Calculated properties

According to DFT-PBE, rhombohedral Al4NP3 [R3m] has an electron band mass of 0.18 m_0.